half-monolayer (2×1) phase of O in triply coordinated sites on Mo(110), N atom (bonded to 2 C) of intact adsorbed 1,2,4-triazole, θ = 0.89 nm⁻² by RPBE ΔSCF on r2SCAN+rVV10 geometries (remark: not checked against measurements) → core-level N 1s binding-energy shift (relative to N bonded to 2 C in gaseous triazole, after adding the adsorbate-free surface's work function) -0.97 eV
β-Si3N4 in P63/m, Sb on N's site, charge 0, on the N site with 3 Si at 1.73 to 1.74 Å, atom: N with 3 Si at 1.76 Å, 4.8 Å from the defect by r2SCAN ΔSCF (remark: such values missed their lab check) → N 1s core-level shift relative to the same site in the perfect crystal 0.33 eV, N 1s XPS chemical shift vs. the mean of all nitrogen sites in the defect-free crystal 0.43 eV, initial-state component of the nitrogen 1s XPS chemical shift, referenced to the same crystallographic site in the defect-free host 0.48 eV, final-state contribution to the N 1s core-level shift relative to the same site in the perfect crystal -0.15 eV
Si3N4/GaN structure with polar interfaces, N atom (bonded to 2 Si at 1.60 to 1.62 Å with an angle of 144°; 2.8 Å from the defect's centre; 3.5 Å into the amorphous Si3N4 from the interface at the Ga face (0001) of GaN) at an N vacancy (charge -1; 5.1 Å into the amorphous Si3N4 from the interface at the Ga face (0001) of GaN) in a stack by HSE06 ΔSCF (remark: atoms' shifts narrowly missed their lab check; one small model of the interface; includes a wider rearrangement of the stack) → N 1s core-level shift (CLS) referenced to the same atom in the defect-free cell -2.67 eV
α-cristobalite SiO2 (101) with silanol number αOH = 4.9 nm⁻² (single silanols), N atom (in C12H16HfN; bonded to 2 H and Hf; accepting 2 H bonds from O) of the adsorbed product of the step O-Hf(MeCp)2(OMe)* + NH3 → O-Hf(MeCp)2(NH2)* + MeOH (earlier: Hf(MeCp)2Me(OMe) binds at O-H and loses Me as CH4), θ = 0.61 nm⁻² by HSE06 ΔSCF on r2SCAN+rVV10 geometries (remark: not checked against measurements; the product may have lower forms) → N 1s binding energy shift relative to N bonded to 3 H in gas-phase NH3 -2.09 eV
amorphous HfO2 with 6.7 F atoms/nm², N atom (bonded to 2 H and C, and to Hf of the surface) of intact adsorbed aniline, θ = 0.84 nm⁻² by HSE06 ΔSCF on r2SCAN+rVV10 geometries (remark: not checked against measurements; one small patch, and a learned potential made the glass; the surface is metastable, as it has a lower form) → N 1s core-level shift with respect to N bound to 2 H and C in gaseous aniline 1.36 eV
bixbyite indium oxide in Ia-3, germanium–nitrogen defect pair (Ge_{In}–N_{O}), charge 0, on the In site with 6 O at 2.18 Å, atom: N with 1 Ge at 1.92 Å and 3 In at 2.15 to 2.20 Å, part of the defect by r2SCAN ΔSCF (remark: such values missed their lab check) → N 1s binding energy minus that of nitrogen substituting for oxygen in charge state -1 0.72 eV, initial-state term of ΔEB(N 1s) (reference: N on the O site, defect charge -1) 0.66 eV, final-state screening term in ΔEB(N 1s) relative to N_O(q = -1) 0.06 eV
adsorbate-free Si(100) with buckled Si-Si dimers in a p(2×2) arrangement, N atom (bonded to 2 C and Si, and to Si of the surface) of intact adsorbed SiH3(NMe2), θ = 0.85 nm⁻² by PBEsol ΔSCF on r2SCAN+rVV10 geometries (remark: not checked against measurements; at best metastable, as a reacted form is lower) → core-level N 1s binding-energy shift (relative to N bonded to 2 C and Si in gaseous SiH3(NMe2)) 0.66 eV
wurtzite gallium nitride, arsenic dopant on a nitrogen site (As_{N}), charge 0, atom: N with 4 Ga at 1.96 Å, 5.2 Å from the defect by HSE06 ΔSCF on r2SCAN geometries (remark: such values missed their lab check) → ΔBE(N 1s) vs. defect-free bulk 0.03 eV